First-principles data

clean Cu(100), band of the antisymmetric deformation of CH3 bonded to Si (mixed with the antisymmetric deformation of CH3 bonded to N; umbrella of CH3 bonded to N; 7 modes per cell) at the reacting site after the step SiMe3(NMe2) → SiMe3* + NMe2*, simulation cell of 1.0 nm² / r2SCAN+rVV10 (remark: such values missed their lab check in r2SCAN+rVV10; the product may have lower forms) / harmonic band position averaged over modes with intensities as weights 1426 cm^-1 / harmonic frequency with H replaced by D 1029 cm^-1
a-SiO2 terminated by OH at an areal density of 4.1 nm⁻², band of the bend of OH bonded to Si (mixed with the Si-O stretch of OH bonded to Si; motion of the slab's own bonds; the highest in wavenumber of 3 such; 2 modes per cell) at the reacting site before the step O-H* + O-Si(nPr)Cl2* → (O)2Si(nPr)Cl* + HCl (earlier: Si(nPr)Cl3 binds at O-H and loses Cl as HCl), simulation cell of 1.5 nm² / r2SCAN+rVV10 (remark: such values missed their lab check in r2SCAN+rVV10; one small patch, and a learned potential made the glass) / harmonic band position averaged over modes with intensities as weights 1041 cm^-1 / harmonic frequency with H replaced by D 931 cm^-1
cubic InP (F-43m, no. 216), P-P pair (P_In–P_In), charge -2, C1 symmetry, local vibrational mode: the 8th highest of 10 found about its light atoms, mostly of atoms other than the defect's P and P, in a phonon gap / r²SCAN (remark: its lab check passed, but had no case like this; further local modes may be missing) / mode frequency (harmonic) 254 cm^-1
Si0.5Ge0.5(100)-(2×1), with one H on each dimer atom, band of the symmetric C-H stretch of CH2 bonded to C and N (one mode per cell) at the reacting site after the step Si-H* + Hf(NEtMe)4 → Si-Hf(NEtMe)3* + HNEtMe, 1.2 nm² cell / GGA-PBEsol (remark: one random arrangement of the alloy; the product may have lower forms) / harmonic normal-mode frequency 2833 cm^-1
a-InGaZnO4 terminated by OH at an areal density of 6.9 nm⁻², band of the bend of OH bonded to two Zn (mixed with the bend of OH bonded to Ga; the higher in wavenumber of 2 such; one mode per cell) at the reacting site before the step O-SiH2(NEt2)* + H2O → O-SiH2(OH)* + HNEt2 (earlier: SiH2(NEt2)2 binds at O-H and loses NEt2 as HNEt2), simulation cell of 1.2 nm² / r2SCAN+rVV10 (remark: such values missed their lab check in r2SCAN+rVV10; one small patch, and a learned potential made the glass) / harmonic normal-mode frequency 883 cm^-1 / harmonic frequency with H replaced by D 657 cm^-1
CuAu-type InGaAs2, Si substituting for Ga (Si_Ga), In and Ga in alternate (001) planes (the real alloy is mostly random), charge +1, D2d symmetry, local vibrational mode: the 2nd highest of 2 / r²SCAN / mode frequency (harmonic) 348 cm^-1 / harmonic vibrational frequency (64-site supercell, single k-point) 351 cm^-1 / harmonic wavenumber for ²⁸Si → ³⁰Si isotopic substitution at the Si atom of the defect 339 cm^-1
Si(100)-(2×1) surface made up of H–Si–Si–OH dimers with all OH groups on one side of the row, band of the bend of OH bonded to Si (mixed with the Si-O stretch of OH bonded to Si; motion of the slab's own bonds; one mode per cell) at the reacting site after the step O-H* + HfCl4 → O-HfCl3* + HCl, simulation cell of 1.2 nm² / rev-vdW-DF2 (remark: the product may have lower forms) / harmonic normal-mode frequency 865 cm^-1
zircon-type HfSiO4, B-Ti pair (B_Si–Ti_Hf), charge -1, C2v symmetry, local vibrational mode: the 3rd highest of 4, in a phonon gap / PBEsol at r2SCAN's lattice (remark: its lab check passed, but had no case like this) / mode frequency (harmonic) 776 cm^-1